DFT results

## vacancy-compensated N-doped HfO₂ (monoclinic, P21/c) with 9.38% N on anion sites and 4.69% vacancies on O sites, Hf₃₂O₅₅N₆ supercell, cell shape and volume relaxed to zero stress
DFT (r2SCAN) results
mean static dielectric constant at fixed strain: 18.7
ε_min^S (static, smallest principal value): 16.6
intermediate principal static dielectric constant at constant strain: 19.2
ε_max^S (static, largest principal value): 20.2

## 8-formula-unit anatase TiO₂ cell containing 2 In_Ti and 2 Cl_O, Cm symmetry, lowest in energy of the configurations tested, zero-stress cell, axes as in ideal anatase (a ≤ b), single domain at constant strain and 0 K
r²SCAN+rVV10 with PBEsol's Born charges and ε∞ results
remark: this method missed its lab check; the anatase cell is probably only metastable
avg. static dielectric constant κ: 16.6
static k-value in the a direction: 19.9
ε_b(0): 13.3
static ε_r along c: 16.6

## t-phase HfO₂ (space group P42/nmc) with 12.5 cation% Ga and 12.5 cation% Nb, unstressed, disorder represented by a single Hf₂₄Ga₄Nb₄O₆₄ quasirandom cell
DFT (LDA) results
remark: the same calculation in r2SCAN+rVV10 missed its lab check; the tetragonal cell is distorted, and is tetragonal only on average; the cell is held, and may deform if free; linear only in small fields
mean static dielectric constant at fixed strain: 43.1
ε_min^S (static, smallest principal value): 18.4
intermediate principal static dielectric constant at constant strain: 31.1
ε_max^S (static, largest principal value): 79.9

## BaTiO₃ perovskite (2 Y_Ba + 1 Ba vacancy per 8 f.u.), lowest arrangement found, stress-free, space group P4mm, pseudocubic axes a ≤ b ≤ c, single domain at 0 K and fixed strain
DFT (LDA) results
remark: the same calculation in r2SCAN+rVV10 missed its lab check; functionals give different forms of the perovskite cell; the cell is polar, so this may be a frozen ferroelectric's response
avg. static dielectric constant κ: 43.9
static k-value in the a direction: 56.4
ε_b(0): 56.4
static ε_r along c: 19.0

## polar orthorhombic Hf₀.₅Zr₀.₅O₂ (space group Pca2_1) with 3.12% of the cations replaced by Gd and 1.56% of the anions replaced by F, unstressed, disorder represented by a single Zr₁₆Hf₁₅GdO₆₃F quasirandom cell
hybrid DFT (HSE06) results
mean static dielectric constant at fixed strain: 22.7
ε_aa(0) at fixed strain, a being the long axis: 19.7
ε_22^S (static): 24.5
static dielectric constant along the polar c axis at fixed strain: 24.1

## KNbO₃ perovskite, single-domain R3m film, (001) orientation, biaxial strain of 0%, a ≤ b in pseudocubic notation, fixed cell at 0 K
r²SCAN+rVV10 with PBEsol's Born charges and ε∞ results
remark: this method missed its lab check; the cell is polar, so this may be a frozen ferroelectric's response
avg. static dielectric constant κ: 42.3
through-thickness static relative permittivity: 41.8
static k-value in the a direction: 42.5
ε_b(0): 42.5
static ε_r along c: 41.8

## anatase TiO2 with 2 Ga for Ti and 2 interstitial Li in 8 formula units, lowest arrangement found, stress-free, space group P-1, the ideal anatase cell's axes a ≤ b, single domain at 0 K and fixed strain
DFT (LDA) results
remark: the same calculation in r2SCAN+rVV10 missed its lab check
avg. static dielectric constant κ: 42.9
static k-value in the a direction: 63.0
ε_b(0): 41.9
static ε_r along c: 23.8

## Er-doped m-HfO₂ (P21/c), 6.25 cat% Er, with 1.56% compensating O vacancies, unstressed, disorder represented by a single Hf₃₀Er₂O₆₃ quasirandom cell
hybrid DFT (HSE06) results
mean static dielectric constant at fixed strain: 16.7
ε_min^S (static, smallest principal value): 14.4
intermediate principal static dielectric constant at constant strain: 17.1
ε_max^S (static, largest principal value): 18.6

## rutile TiO2 with 1 Al for Ti and 1 F for O in 8 formula units, lowest arrangement found, (101) film clamped to the lattice of IrO2, space group P1, the ideal rutile cell's axes, single domain at 0 K and fixed strain
r²SCAN+rVV10 with PBEsol's Born charges and ε∞ results
remark: this method missed its lab check; for one orientation of the dopants; undoped rutile TiO2 comes out much too soft
avg. static dielectric constant κ: 89.4
through-thickness static relative permittivity: 96.9
static k-value in the a direction: 85.5
ε_b(0): 71.5
static ε_r along c: 111

## P42/nmc tetragonal modification of ZrO₂, in-plane lattice fixed to the polar phase's (101) plane at 0% biaxial strain, most stable orientation of this phase
DFT-PBEsol results
remark: the same calculation in r2SCAN+rVV10 missed its lab check
mean static dielectric constant at fixed strain: 50.6
zero-frequency out-of-plane permittivity, strain-clamped, with the fourfold axis roughly 45° from the film normal: 43.0
ε_min^S (static, smallest principal value): 19.4
intermediate principal static dielectric constant at constant strain: 64.6
ε_max^S (static, largest principal value): 67.9

## Ta/N co-substituted tetragonal ZrO₂ of space group P42/nmc, with Ta on 12.5% of cation sites and N on 6.25% of anion sites, unstressed, disorder represented by a single Zr₂₈Ta₄O₆₀N₄ quasirandom cell
DFT (LDA) results
remark: the same calculation in r2SCAN+rVV10 missed its lab check
mean static dielectric constant at fixed strain: 47.5
ε_min^S (static, smallest principal value): 20.9
intermediate principal static dielectric constant at constant strain: 52.5
ε_max^S (static, largest principal value): 69.1

## Ce-doped monoclinic Hf₀.₅Zr₀.₅O₂ (P21/c) with 6.25% of cation sites substituted, lattice-matched to the polar phase's (111) plane under -1% biaxial strain, own minimum-energy orientation, cation disorder from a single Hf₁₅Zr₁₅Ce₂O₆₄ SQS
DFT-PBEsol results
remark: not checked against measurements; the monoclinic phase is strongly distorted
mean static dielectric constant at fixed strain: 27.3
static permittivity normal to the film at fixed strain, with its long axis at about 55° to the film's normal, its twofold axis at about 55° to the film's normal and the normal within its acute angle: 25.4
average high-frequency dielectric constant ε_∞: 5.28
ε_min^S (static, smallest principal value): 18.2
intermediate principal static dielectric constant at constant strain: 25.0
ε_max^S (static, largest principal value): 38.6

## tetragonal (P42/nmc) Hf0.5Zr0.5O2 with Gd on 3.12% of the cation sites, Ga on 3.12% of the cation sites and compensating vacancies on 1.56% of the O sites, stress-free, one quasi-random Hf15Zr15GdGaO63 cell
DFT (LDA) results
remark: the same calculation in r2SCAN+rVV10 missed its lab check
mean static dielectric constant at fixed strain: 41.5
ε_min^S (static, smallest principal value): 20.4
intermediate principal static dielectric constant at constant strain: 50.3
ε_max^S (static, largest principal value): 53.7

## monoclinic (P21/c) HfO2 with Y on 12.5% of the cation sites and compensating vacancies on 3.12% of the O sites, with the dopants filling adjacent cation planes in turn, normal to the polar phase's a axis, stress-free, Hf28Y4O62 cell
hybrid DFT (HSE06) results
mean static dielectric constant at fixed strain: 16.6
ε_min^S (static, smallest principal value): 14.2
intermediate principal static dielectric constant at constant strain: 17.2
ε_max^S (static, largest principal value): 18.4

## HfO₂:Al,P (6.25 and 6.25 cat%, respectively) in the monoclinic P21/c phase, unstressed, disorder represented by a single Hf₂₈Al₂P₂O₆₄ quasirandom cell
DFT (LDA) results
mean static dielectric constant at fixed strain: 16.5
ε_min^S (static, smallest principal value): 14.1
intermediate principal static dielectric constant at constant strain: 16.5
ε_max^S (static, largest principal value): 18.8

## tetragonal (P42/nmc) HfO2 with Y on 3.12% of the cation sites and Nb on 3.12% of the cation sites, stress-free, one quasi-random Hf30YNbO64 cell
r²SCAN+rVV10 results
remark: this method missed its lab check; functionals disagree widely
mean static dielectric constant at fixed strain: 72.0
ε_min^S (static, smallest principal value): 17.7
intermediate principal static dielectric constant at constant strain: 93.6
ε_max^S (static, largest principal value): 104.7

## Er-doped m-Hf₀.₅Zr₀.₅O₂ (P21/c), 6.25 cat% Er, with 1.56% compensating O vacancies, lattice-matched to the polar phase's (001) plane under +2% biaxial strain, own minimum-energy orientation, cation disorder from a single Hf₁₅Zr₁₅Er₂O₆₃ SQS
DFT (LDA) results
remark: not checked against measurements
mean static dielectric constant at fixed strain: 17.9
clamped static ε_⊥ with the long axis and the twofold axis in-plane: 20.2
average high-frequency dielectric constant ε_∞: 5.03
ε_min^S (static, smallest principal value): 15.4
intermediate principal static dielectric constant at constant strain: 18.2
ε_max^S (static, largest principal value): 20.2

## Al-doped m-Hf₀.₅Zr₀.₅O₂ (P21/c), 6.25 cat% Al, with 1.56% compensating O vacancies, lattice-matched to the polar phase's (001) plane under -3% biaxial strain, own minimum-energy orientation, cation disorder from a single Hf₁₅Zr₁₅Al₂O₆₃ SQS
DFT (r2SCAN) results
remark: not checked against measurements
mean static dielectric constant at fixed strain: 17.9
static permittivity normal to the film at fixed strain, with its long axis along the film's normal and its twofold axis in the film's plane: 15.4
average high-frequency dielectric constant ε_∞: 4.64
ε_min^S (static, smallest principal value): 14.9
intermediate principal static dielectric constant at constant strain: 18.8
ε_max^S (static, largest principal value): 20.1

## polar orthorhombic (Pca21) HfO2 with La on 12.5% of the cation sites and compensating vacancies on 3.12% of the O sites, (111) film at 0% biaxial strain, one quasi-random Hf28La4O62 cell
DFT (r2SCAN) results
remark: not checked against measurements
mean static dielectric constant at fixed strain: 24.5
ε_⊥ (static, normal to the film plane, fixed strain): 23.8
average high-frequency dielectric constant ε_∞: 4.64
ε_aa(0) at fixed strain, a being the long axis: 23.2
ε_22^S (static): 24.6
static dielectric constant along the polar c axis at fixed strain: 25.8

## Ga,F-codoped monoclinic ZrO₂ (P21/c) with Ga on 12.5% of cation sites and F on 6.25% of anion sites, unstressed, disorder represented by a single Zr₂₈Ga₄O₆₀F₄ quasirandom cell
r²SCAN+rVV10 results
mean static dielectric constant at fixed strain: 18.7
ε_min^S (static, smallest principal value): 16.4
intermediate principal static dielectric constant at constant strain: 19.3
ε_max^S (static, largest principal value): 20.4

## (110) rs-MgO/rs-BeO SL, 2 and 2 cation planes in turn, stress-free, space group P1, pseudocubic axes a ≤ b, single domain at 0 K and fixed strain
DFT-PBEsol results
remark: not checked against measurements; the rock-salt cell is probably only metastable; r2SCAN+rVV10 misses the rise in permittivity seen in real (Be,Mg)O films
avg. static dielectric constant κ: 9.39
cross-plane static dielectric constant κ: 7.73
static k-value in the a direction: 9.09
ε_b(0): 8.99
static ε_r along c: 10.1

## polar orthorhombic (Pca21) HfO2, (101) film at -1% biaxial strain
DFT-PBEsol results
remark: not checked against measurements
mean static dielectric constant at fixed strain: 21.6
ε_⊥ (static, normal to the film plane, fixed strain): 21.3
average high-frequency dielectric constant ε_∞: 5.14
ε_aa(0) at fixed strain, a being the long axis: 19.6
ε_22^S (static): 23.4
static dielectric constant along the polar c axis at fixed strain: 21.9

## tetragonal (P42/nmc) ZrO₂:La with La at a cation-site fraction of 6.25% and compensating V_O at an O-site fraction of 1.56%, lattice-matched to the polar phase's (111) plane under +2% biaxial strain, own minimum-energy orientation, cation disorder from a single Zr₃₀La₂O₆₃ SQS
DFT (LDA) results
remark: the same calculation in r2SCAN+rVV10 missed its lab check; the tetragonal cell is distorted, and is tetragonal only on average
mean static dielectric constant at fixed strain: 35.7
zero-frequency out-of-plane permittivity, strain-clamped, with the fourfold axis roughly 55° from the film normal: 27.9
ε_min^S (static, smallest principal value): 22.6
intermediate principal static dielectric constant at constant strain: 32.6
ε_max^S (static, largest principal value): 51.8

## polar o-ZrO₂ with 12.5% of the cations replaced by Fe and 3.12% of the O sites left vacant as compensation, unstressed, disorder represented by a single Zr₂₈Fe₄O₆₂ quasirandom cell
DFT (LDA) results
remark: the gap is narrow, which makes responses unsure
mean static dielectric constant at fixed strain: 30.2
ε_aa(0) at fixed strain, a being the long axis: 22.7
ε_22^S (static): 29.2
static dielectric constant along the polar c axis at fixed strain: 38.5

## a (100) superlattice of anatase TiO2 and HfO2, 1 and 1 cation planes in turn, stress-free, space group P21/m, the ideal anatase cell's axes, single domain at 0 K and fixed strain
r²SCAN+rVV10 with PBEsol's Born charges and ε∞ results
remark: this method missed its lab check
avg. static dielectric constant κ: 28.5
cross-plane static dielectric constant κ: 22.5
static k-value in the a direction: 22.7
ε_b(0): 46.0
static ε_r along c: 16.9

## Y-doped m-HfO₂ (P21/c), 6.25 cat% Y, with 1.56% compensating O vacancies, lattice-matched to the polar phase's (001) plane under +2% biaxial strain, own minimum-energy orientation, cation disorder from a single Hf₃₀Y₂O₆₃ SQS
DFT-PBEsol results
remark: not checked against measurements
mean static dielectric constant at fixed strain: 18.0
clamped static ε_⊥ with the long axis and the twofold axis in-plane: 20.4
average high-frequency dielectric constant ε_∞: 4.87
ε_min^S (static, smallest principal value): 15.3
intermediate principal static dielectric constant at constant strain: 18.3
ε_max^S (static, largest principal value): 20.5

## tetragonal (P42/nmc) ZrO₂:Sr with Sr at a cation-site fraction of 3.12% and compensating V_O at an O-site fraction of 1.56%, lattice-matched to the polar phase's (001) plane under +1% biaxial strain, own minimum-energy orientation, cation disorder from a single Zr₃₁SrO₆₃ SQS
DFT-PBEsol results
remark: the same calculation in r2SCAN+rVV10 missed its lab check; the tetragonal cell is distorted, and is tetragonal only on average; linear only in small fields; functionals disagree widely
mean static dielectric constant at fixed strain: 99.3
static κ normal to the film at fixed strain, in-plane fourfold axis: 48.5
ε_min^S (static, smallest principal value): 21.0
intermediate principal static dielectric constant at constant strain: 47.9
ε_max^S (static, largest principal value): 229.1

## tetragonal (P42/nmc) Hf₀.₅Zr₀.₅O₂:Sr with Sr at a cation-site fraction of 6.25% and compensating V_O at an O-site fraction of 3.12%, lattice-matched to the polar phase's (001) plane under 0% biaxial strain, own minimum-energy orientation, cation disorder from a single Hf₁₅Zr₁₅Sr₂O₆₂ SQS
DFT (r2SCAN) results
remark: the same calculation in r2SCAN+rVV10 missed its lab check; the tetragonal cell is distorted, and is tetragonal only on average
mean static dielectric constant at fixed strain: 30.3
static κ normal to the film at fixed strain, in-plane fourfold axis: 35.4
ε_min^S (static, smallest principal value): 24.6
intermediate principal static dielectric constant at constant strain: 29.5
ε_max^S (static, largest principal value): 36.8

## tetragonal (P42/nmc) HfO₂ with uncompensated O vacancies on 3.12% of the O sites, Hf₃₂O₆₂ cell, energetically most favorable orientation of this phase when held to the polar phase's (001) plane at -2% equibiaxial strain
r²SCAN+rVV10 results
remark: this method missed its lab check; functionals disagree widely
mean static dielectric constant at fixed strain: 71.6
zero-frequency relative permittivity along the film normal at constant strain, with the tetrad axis parallel to the normal: 17.1
ε_min^S (static, smallest principal value): 17.1
intermediate principal static dielectric constant at constant strain: 80.9
ε_max^S (static, largest principal value): 116.9

## Ce-doped monoclinic HfO₂ (P21/c) with 9.38% of cation sites substituted, unstressed, disorder represented by a single Hf₂₉Ce₃O₆₄ quasirandom cell
DFT (LDA) results
mean static dielectric constant at fixed strain: 18.8
ε_min^S (static, smallest principal value): 15.7
intermediate principal static dielectric constant at constant strain: 19.3
ε_max^S (static, largest principal value): 21.4

## Er-doped m-HfO₂ (P21/c), 6.25 cat% Er, with 1.56% compensating O vacancies, lattice-matched to the polar phase's (111) plane under 0% biaxial strain, own minimum-energy orientation, cation disorder from a single Hf₃₀Er₂O₆₃ SQS
DFT (LDA) results
remark: not checked against measurements; the monoclinic phase is strongly distorted
mean static dielectric constant at fixed strain: 22.9
static permittivity normal to the film at fixed strain, with its long axis at about 55° to the film's normal, its twofold axis at about 55° to the film's normal and the normal within its acute angle: 21.2
average high-frequency dielectric constant ε_∞: 4.92
ε_min^S (static, smallest principal value): 16.3
intermediate principal static dielectric constant at constant strain: 21.7
ε_max^S (static, largest principal value): 30.5

## HfO₂:Ca,Mo (6.25 and 6.25 cat%, respectively) in the monoclinic P21/c phase, unstressed, disorder represented by a single Hf₂₈Ca₂Mo₂O₆₄ quasirandom cell
hybrid DFT (HSE06) results
mean static dielectric constant at fixed strain: 19.4
ε_min^S (static, smallest principal value): 15.5
intermediate principal static dielectric constant at constant strain: 20.3
ε_max^S (static, largest principal value): 22.3